diamond-cubic Ge (space group Fd-3m), (111) surface, 9.8 Å film, hydrogen-capped
functional: PET-OMat-S (machine-learned potential)
surface energy relative to the bulk and H2 molecules: 0.223 J/m²

2H-SiC, (10-10)-oriented surface, 8.0 Å thick hydrogen-passivated film
functional: PBE+D3
remark: doubtful: it includes the strain energy of another functional's geometry
surface energy relative to the bulk and H2 molecules: 0.067 J/m²